Simulation summary

amorphous indium gallium zinc oxide with an atomic ratio of In:Ga:Zn = 1:1:2, O atom (bonded to 1 Ga and 3 Zn; 2.78 Å from the defect) at an O vacancy holding one H (charge +1; as H on metal; the missing O was bonded to 1 In, 1 Ga and 2 Zn; nearest metals Zn at 1.6 Å, In at 2.0 Å, Ga at 2.5 Å, Zn at 3.1 Å and Zn at 3.3 Å)
functional: HSE06 on r²SCAN geometries
remark: such values missed their lab check; a learned potential made the glass; includes a lasting rearrangement of the glass
oxygen-17 quadrupolar coupling C_Q: 2.64 MHz

(010)-oriented monoclinic ZrO2 between two (001)-oriented TiN electrodes with O added at an areal density of 5.5 nm⁻², mean line of the regular N atoms inside the electrode in a stack
functional: r²SCAN ΔSCF
remark: one small model of the interface
Fermi-level-referenced N 1s binding energy (calibrated with one measured line): 397.18 eV

ferroelectric orthorhombic phase of ZrO2 with 6.25% Ce on cation sites, the dopants filling neighbouring cation layers perpendicular to [010] one after another, stress-free, Zr30Ce2O64 cell, uniform polarization reversal with the polar and spacer layers swapping roles
functional: r²SCAN+rVV10
mean anion displacement relative to the cations: 0.561 angstrom
Z* of an anion averaged over its travel: -1.96 e

beta-Ga2O3 (space group C2/m), N_O-Ga_i associate, charge +2, at a 3-fold site of O and a 4-fold site of Ga, C1 but nearly Cs symmetry, local vibrational mode: the only one, mainly a stretch of Ga-N
functional: HSE06 at r²SCAN's lattice
remark: its lab check passed, but had no case like this
harmonic vibrational frequency: 852 cm-1

Ru (space group P63/mmc), adsorbed atomic N on the (0001) surface, unreconstructed, with the A step (close-packed, with a square microfacet), on the vicinal (01-19) surface with terraces 10.5 Å wide on average, between A and B steps in turn, one N per 8.1 Å of step, with N at the step, bonded to 1 Ru of the step's edge
functional: GGA-PBEsol
remark: not checked against measurements; on a coarse k-mesh; may be a saddle
energy above the most favorable binding site at the step: 1.69 eV

β-Si3N4 (space group P63/m), C_N center, charge 0, spin 1/2, on the N site with 3 Si at a mean 1.73 Å, about C3h symmetry, nucleus: Si with 4 N at 1.73 Å, 4.32 Å from the atom with the most spin, mean of 6 alike
functional: HSE
remark: the isotropic part lacks core polarization
²⁹Si isotropic hf coupling (Axx + Ayy + Azz)/3: -0.93 MHz
²⁹Si anisotropic hyperfine parameter b (with A∥ = a + 2b): -0.30 MHz

the gas-phase dissociation HfMeCl⁺ → HfMe + Cl⁺
functional: ωB97M-V//ωB97X-D3(BJ)
remark: not checked against measurements
ΔE_diss(0 K): 11.17 eV

anatase TiO2 (space group I41/amd), interstitial Pt
functional: r²SCAN with HSE06 band edges
remark: a lower state may be missing; an unsure finite-size correction; the carriers may be the host's own; a charge may not be stable; such peaks were too low in GaN
Eem (radiative e⁻ capture, initial charge +5): 2.54 eV

a-InGaZnO4 cooled at a rate of 3 × 10¹² K/s, In atom (neighbours O at 2.05, 2.12, 2.18, 2.19 and 2.22 Å; nearest metal Zn at 3.06 Å; 4.6 Å from the defect) at an O vacancy holding one H (charge 0; as H on metal; the missing O was bonded to 3 In; nearest metals In at 2.1 Å, In at 2.1 Å, In at 2.2 Å, Zn at 2.9 Å and Ga at 3.5 Å)
functional: HSE06 on r²SCAN geometries
remark: not checked against measurements; a learned potential made the glass; it may ionize in a larger cell; this method's Ga and In couplings were 30 to 70% too small in two measured radicals; the isotropic part lacks core polarization; this form is never the stable one in HSE06
A_iso(¹¹⁵In): 167 MHz
A_min(¹¹⁵In) (hyperfine principal value of smallest magnitude): 162 MHz
intermediate-magnitude principal value of the ¹¹⁵In hyperfine tensor: 163 MHz
largest-magnitude eigenvalue of the In-115 hyperfine matrix: 176 MHz

gaseous MoCpMe(CO)⁺, cation of: carbonyl(cyclopentadienyl)(methyl)molybdenum
functional: ωB97M-V//ωB97X-D3(BJ)
multiplicity of the electronic ground state: 2

gas-phase reaction Ta(NtBu)Et3 → Ta(NtBu)Et2 + Et
functional: a collision-limit estimate on PBE0-D3(BJ)
remark: not checked against measurements
log10 of the upper limit to the high-pressure-limit rate constant (s⁻¹) at 200 °C: -13.8
log10 of the upper limit to the high-pressure-limit rate constant (s⁻¹) at 300 °C: -8.0
log10 of the upper limit to the high-pressure-limit rate constant (s⁻¹) at 400 °C: -3.9

m-ZrO2, Ca_Zr center
functional: r²SCAN
remark: this charge state isn't settled
calcium Bader net charge at a total defect charge of +1: 1.56 e

gaseous Si(NHtBu)(NMe2)3
functional: PBE0-D3(BJ)
shortest Si-N bond length (center to ligand): 1.716 angstrom
longest Si-N bond length, centre to ligand: 1.724 angstrom
q_IAO of the central Si: 1.48 e
Q_Bader of the central Si: 3.16 e

the gas-phase dissociative electron attachment e⁻ + PGMEA → CH3OCH2CHCH3⁻ (as loosely held pieces) + OAc, parent molecule: 1-methoxy-2-propyl acetate
functional: ωB97M-V//ωB97X-D3(BJ)
remark: not checked against measurements
thermodynamic energy threshold E_thr at 0 K: 2.76 eV

hydroxylated (-111) surface of monoclinic HfO2 with 2.3 terminal and 2.3 bridging OH groups per nm², Hf atom (in C3H9HfO3; bonded to 3 O, and to 2 O of the surface) of the adsorbed product of the step O-H* + Hf(OMe)4 → O-Hf(OMe)3* + MeOH, coverage 0.76 per nm²
functional: HSE06 ΔSCF on r²SCAN+rVV10 geometries
remark: its lab check passed, but had no case like this; its calibration, in a metal, may not carry over; the product may have lower forms; less sure for a transition metal in a compound
Hf 4f7/2 binding energy (referenced to the vacuum level of the adsorbate-free surface, calibrated to one measured line): 21.32 eV

non-crystalline Ga-Zn oxide of metal composition Ga:Zn = 2:1, Zn atom (neighbours O at 1.95, 1.96, 2.03 and 2.46 Å; nearest metal Zn at 3.01 Å; 2.07 Å from the defect) at an O vacancy holding one H (charge 0; as H on metal; the missing O was bonded to 2 Ga and 2 Zn; nearest metals Ga at 1.9 Å, Zn at 2.1 Å, Ga at 2.1 Å, Zn at 3.2 Å and Ga at 3.2 Å)
functional: HSE06 on r²SCAN geometries
remark: a learned potential made the glass; this form is never the stable one in HSE06
s-orbital spin population in the atom's PAW sphere: 0.012 electrons
p-electron spin moment of the atom within its PAW sphere: 0.012 electrons
d-orbital spin population in the atom's PAW sphere: 0.005 electrons

amorphous indium gallium zinc oxide with an atomic ratio of In:Ga:Zn = 5:1:3, O atom (bonded to 4 In; 3.94 Å from the defect) at interstitial H (charge -1; as a hydroxyl; nearest metals Zn at 2.4 Å, In at 2.6 Å, In at 2.7 Å, In at 2.7 Å and In at 2.8 Å)
functional: r²SCAN
remark: such values missed their lab check; a learned potential made the glass; it may ionize in a larger cell; metals trap two of the electrons, and in HSE06 such forms are almost never as stable as charge +1
oxygen-17 quadrupolar coupling C_Q: 0.51 MHz
ηQ: 0.88

rock salt-type Al0.83Sc0.17N:Gd (4.17% of cations), stress-free, one quasi-random Al38Sc8Gd2N48 cell
functional: r²SCAN
remark: not checked against measurements
a-axis lattice constant: 4.189 angstrom

gaseous AlMe(SiMe3)⁻, singlet, anion of: methyl(trimethylsilyl)aluminium
functional: ωB97X-D3(BJ)
zero-point energy: 3.948 eV

zinc-blende ZnS(110), with one H2S for each top Zn, a third of them split into SH and H, surface S atom (bonded to 3 Zn, and to Hf of the adsorbate; 1.7 Å below the adsorbate-free surface's top heavy atom) beside the adsorbed product of the step S-H* + HfCl4 → S-HfCl3* + HCl, coverage 0.82 per nm²
functional: r²SCAN+rVV10
remark: the surface is metastable, as it has a lower form; the product may have lower forms
minimum S–Zn bond length: 2.35 angstrom
distance from S to its farthest bonded Zn neighbor: 2.38 angstrom
substrate–adsorbate bond distance d(S–Hf): 2.77 angstrom

2H-AlN, vanadium dopant on an Al site, charge +2, no free-carrier scattering, 1e20 defects/cm³, averaged over directions
functional: HSE06 (partly with r²SCAN force constants) + T-matrix and Boltzmann transport
remark: the same calculation in r2SCAN missed its lab check on dopants that give free carriers; the defect's scattering is probably a little low
LTC at 300 K with the defect modelled solely by changes in interatomic force constants: 253 W/(m·K)

MgO (space group Fm-3m), P_O center, neutral, 1 unpaired electron, 1e20 defects/cm³
functional: PBEsol (partly with r²SCAN force constants) + T-matrix and Boltzmann transport
remark: the same calculation in r2SCAN missed its lab check; leaves out scattering by the defect's spin or reorientation; the change in the bonds probably reaches beyond the atoms calculated; sensitive to a small gap between the defect's levels
loss of lattice thermal conductivity (LTC) at 300 K: 41 %
additional thermal resistivity at 300 K: 13 m K/kW

lutetium-doped AlN, hexagonal BN-like polymorph with planarity enforced, 33.3% cation-site doping, clamped to the wurtzite phase's (0001) plane at +2% biaxial strain, one quasi-random Al32Lu16N48 cell
functional: r²SCAN+rVV10
remark: not checked against measurements
a-axis lattice constant: 3.378 angstrom
c-axis lattice parameter: 4.580 angstrom

Cl scission step SiClOC(CH3)(CHC(CH3)(O))* → SiOC(CH3)(CHC(CH3)(O))* + Cl* on the Ni/Si termination of NiSi(111)
functional: harmonic transition-state theory on r²SCAN+rVV10//rev-vdW-DF2
remark: the same calculation in rev-vdW-DF2 missed its lab check on barriers; the surface itself rearranges
log10 of the site-normalized backward rate constant in s⁻¹ at unit coverages, 300 °C: 2.5